Computed values

alpha-quartz SiO2 (space group P3221), B on Si's site next to interstitial H, charge 0, C1 symmetry
functional: PBEsol at r2SCAN's lattice
H–O bond length at the defect: 0.982 Å
H···O distance from the defect H atom to the nearest acceptor it points toward: 2.139 Å
average distance between the defect B atom and 3 neighboring O atoms: 1.377 Å

monoclinic hafnia, interstitial H atom adjacent to a Nb dopant on a Hf site (H_i–Nb_Hf), charge state +1, C1 symmetry
functional: HSE06 at r2SCAN's lattice
H–O bond length at the defect: 0.977 Å
H···O distance from the defect H atom to the nearest acceptor it points toward: 1.916 Å

β-Ga2O3 (space group C2/m), Al on Ga's site next to interstitial H, charge +1, at a 6-fold site of Ga, Cs symmetry
functional: HSE06 at r2SCAN's lattice
H–O bond length at the defect: 0.968 Å
H···O distance from the defect H atom to the nearest acceptor it points toward: 2.219 Å
average distance between the defect Al atom and 3 neighboring O atoms: 1.890 Å